{"formula": "cubic MnRhNiGa", "sg": "F-43m", "case": "(110) slab, slab thickness = 8.3 Å", "xc": "HSE", "E_vac − EF [eV]": 4.55}
{"formula": "orthorhombic neodymium tritelluride (NdTe3)", "sg": "Cmcm", "case": "2D sheet, thickness of 2 layers", "xc": "rVV10", "remark": "doubtful", "E_vac − EF [eV]": 5.23}
{"formula": "Ag3CuAl2", "case": "(110) film, about 9 Å thick (on the ordered crystal's own axes), with Pt for the outermost Ag", "xc": "BEEF-vdW", "remark": "doubtful", "E_vac − EF [eV]": 4.73}
{"formula": "tetragonal NbV4W5", "sg": "P4/mmm", "case": "(110) slab, slab thickness = 4.4 Å", "xc": "r2SCAN+SOC", "E_vac − EF [eV]": 4.68}
{"formula": "orthorhombic V11Pt", "sg": "Immm", "case": "(001) slab, slab thickness = 18.7 Å", "xc": "r²SCAN", "E_vac − EF [eV]": 4.79}
{"formula": "orthorhombic Sr2PbGe2", "sg": "Cmmm", "case": "(100) slab, slab thickness = 8.1 Å", "xc": "GGA-PBEsol", "E_vac − EF [eV]": 3.23}
{"formula": "monoclinic Sc3GeTe2", "sg": "C2/c", "case": "(010) slab, slab thickness = 12.0 Å", "xc": "HSE", "E_vac − EF [eV]": 3.48}
{"formula": "NiCuAl", "sg": "Cmcm", "case": "(010) surface, 17.6 Å film", "xc": "HSEsol", "E_vac − EF [eV]": 4.76}
{"formula": "VHf3NbC5", "case": "slab cut parallel to the (010) plane, slab thickness of about 9 Å, indexed in the ordered cell, Nb atoms nearest the surface replaced with Ti", "xc": "HSE", "E_vac − EF [eV]": 3.97}
{"formula": "tetragonal LaIrRhSb2", "sg": "P4/nmm", "case": "(100) slab, slab thickness = 9.1 Å", "xc": "r²SCAN", "E_vac − EF [eV]": 4.09}
{"formula": "TaAs2", "sg": "I4/mmm", "case": "(100) surface, 10.2 Å film", "xc": "r²SCAN", "E_vac − EF [eV]": 4.42}
{"formula": "orthorhombic Ta4Ga2C", "sg": "Pbam", "case": "(100) slab, slab thickness = 10.8 Å", "xc": "GAM", "E_vac − EF [eV]": 4.09}
{"formula": "tetragonal Sc2In3", "sg": "P4/m", "case": "(100) slab, slab thickness = 10.6 Å", "xc": "DFT-LDA", "E_vac − EF [eV]": 4.01}
{"formula": "monoclinic La2Ni3Si2", "sg": "C2/m", "case": "(001) slab, slab thickness = 17.8 Å", "xc": "HSE12", "E_vac − EF [eV]": 3.56}
{"formula": "Cu7Al", "sg": "R-3m", "case": "(11-20) surface, 6.4 Å film", "xc": "DFT-LDA", "E_vac − EF [eV]": 4.66}
{"formula": "rhombohedral tantalum(IV) telluride (TaTe2)", "sg": "R3m", "case": "2D sheet, thickness of 3 layers", "xc": "rVV10", "E_vac − EF [eV]": 5.09}